We ran r²SCAN+rVV10 on Rb5S2Cl in Pnma and found that its ρ is 3.20 g/cc, its E_hull (compound itself excluded from the hull) is 62 meV atom⁻¹ and its cohesion energy is 2.88 eV per atom.